Within PBEsol, Ag₂InSn [P4/mmm] (+3% biaxial strain in the (001) plane, other dimensions held) (remark: doubtful) is found to have a strain-induced change in total energy of 17.91 meV atom⁻¹.